Simulation summary

| compound | space group | case | theory | remark | result |
|---|---|---|---|---|---|
| gaseous BMe2⁺ | - | singlet, cation of: dimethylboron | ωB97X-D3(BJ) | - | B–C distance (center to ligand) 1.479 angstrom; carbon–boron–carbon angle 180 deg |
| InGaZnO₄ (amorphous, low density, 4.75 g/cm³) | - | In atom (bonded to 6 O; to 5 O without the defect; 2.85 Å from the defect) at interstitial H (charge +1; as a hydroxyl; nearest metals In at 2.8 Å, In at 2.8 Å, Ga at 2.8 Å, In at 2.9 Å and Ga at 2.9 Å) | HSE06 on r2SCAN geometries | such values missed their lab check, which had only other elements; a learned potential made the glass | ¹¹⁵In C_Q 271 MHz |
| diamond cubic Si | Fd-3m | C on Si's site next to interstitial H, net spin 0 μB at charge +1 and 1 μB at charge 0 | DD-r2SCAN | such barriers missed their lab check, and real ones can be far lower | classical hole capture barrier at charge 0 from the configuration coordinate diagram 0.00 eV; nonradiative hole capture barrier in the Marcus approximation, charge state 0 before capture 0.01 eV |
| shorted metal-ferroelectric-metal structure of Pca2_1 Hf₀.₅Zr₀.₅O₂(001) with O-terminated IrO₂(100) as top and bottom electrodes | - | 8 cation planes thick, ordered alloy, rutile IrO2 strained to fit the film, abrupt single-domain model, polarization counted from cubic fluorite, polarized from bottom to top, with one O vacancy in the outermost layer at the bottom interface, one per 79 Å², neutral cell | r2SCAN+rVV10 | not checked against measurements; includes a change in the film far from the defect; the film became distorted at an interface | ΔE_vac (ref. O₂, 0 K, uncorrected) 2.28 eV |
| the gas-phase ligand exchange Ir(Me-amd)(CO)2 + BH3 → IrH(CO)2 + BH2N(C(CH3)(NCH3))(CH3) | - | Me-amd: N,N'-dimethylacetamidinate | PW6B95-D3(BJ)//ωB97X-D3(BJ) | not checked against measurements | singlet TS enthalpy at 298 K with respect to the isolated reactants (step 1 of 2) -99.9 kJ mol⁻¹ |
| gas-phase DEA channel C₃H₈ + e⁻ → C₂H₅ + CH₃⁻ | - | parent molecule: propane | ωB97M-V//ωB97X-D3(BJ) | not checked against measurements | 0 K thermochemical threshold energy 3.71 eV |
| near-interfacial V_O in an amorphous Al₂O₃/In₃GaZn₂O₈ bilayer, both layers amorphous | - | 1.4 Å into the amorphous Al2O3 from interface 2, total charge 0, reaction: the O vacancy + H2 → 2 H on its cations | DFT (r2SCAN) | one path at one site in one model; the reactants have a lower arrangement; only H's modes are counted; not checked against measurements | change in forward barrier height due to zero-point energy, for hydrogen -0.076 eV; zero-point energy correction to the forward activation energy, with deuterium -0.054 eV; change in reverse barrier height due to zero-point energy, H case -0.079 eV; ΔE_ZPE,rev (D) -0.056 eV; reaction ZPE change, products minus reactants, with ¹H 0.003 eV; reaction ZPE change, products minus reactants, with D 0.002 eV |
| bare monoclinic HfO2(-111) | - | F atom (in C5HF6O2; bonded to C, and to Hf of the surface) of reacted hexafluoroacetylacetone (enol) (split into C5HF6O2 (on Hf) and H (on O)), coverage 0.76 per nm² | r2SCAN ΔSCF on r2SCAN+rVV10 geometries | its lab check passed, but had no case like this; other products may be lower | F 1s core ionization energy (relative to the vacuum level of the surface with no adsorbate, calibrated using one experimental peak) 693.75 eV |
| clean (110) surface of tantalum | - | etch step CCl4(g) → CCl (on 4 Ta) + 3 Cl (each on 3 Ta) (CCl4 breaking its C-Cl bond), 1.23 nm² cell | r2SCAN+rVV10 | not checked against measurements | reaction energy relative to the separated reactants -11.71 eV |
| a-In-Ga-O (cation ratio In:Ga = 1:5) | - | Ga atom (bonded to 5 O; to 4 O without the defect; 3.09 Å from the defect) at an O vacancy holding one H (charge -1; as H on metal; the missing O was bonded to 3 Ga; nearest metals Ga at 2.1 Å, Ga at 2.2 Å, Ga at 2.3 Å, Ga at 3.1 Å and Ga at 3.7 Å) | DFT (r2SCAN) | not checked against measurements; a learned potential made the glass; metals trap two of the electrons, and in HSE06 such forms are almost never as stable as charge +1; includes a lasting rearrangement of the glass; without the cell's charged background, about 0.2 eV higher per unit of positive charge; with the core hole its sign may differ | initial-state Ga 1s core-level binding energy shift relative to the Ga average in the defect-free film -0.23 eV; defect-induced initial-state shift in the Ga 1s binding energy of the same atom -0.49 eV |
| gas-phase reaction CaCp2 + H2O → CaCp(OH) + CpH | - | - | ωB97M(2)//PBE0-D3(BJ) | not checked against measurements; the saddle lies below the separated products; the barrier from the reactants' complex may be much higher | HTS − ΣH(separated reactants) at 298 K, one step 24.3 kJ mol⁻¹ |
| Ta-doped Σ9 (221)[11̄0] symmetric tilt grain boundary in bcc Mo | - | substituting for Mo 3.8 Å from the boundary plane, one solute atom per 0.89 nm² | DFT (r2SCAN) | this method missed its lab check | energy of the segregated solute minus that of the solute on a substitutional site in bulk Mo 0.02 eV |